Simulation summary

crystal, space group, system, theory, remark, energy relative to the P3m1 ordering with 33% unlike pairs [meV/atom]
MgZn2O3, "P3m1, No. 156", "P3m1 site ordering, fraction of unlike pairs = 17%", SevenNet-l3i5 (machine-learned potential), -, 2.505
ordered Ga0.5Al0.5N, "P3m1, No. 156", "P3m1 site ordering, fraction of unlike pairs = 50%", PET-MAD-S 1.6 (machine-learned potential), -, -0.271
MgZnO2, P3m1, P3m1 order with 17% unlike pairs, LAK, doubtful: it includes the strain energy of another functional's geometry, 1.380
GaAlInP3, P1, -, PW91, doubtful: it includes the strain energy of another functional's geometry, -9.412